When orthorhombic Co<sub>14</sub>NiGe (Amm2) is calculated with r2SCAN+SOC, the orbital magnetic moment of nickel with spins along the b axis is 0.033 μB.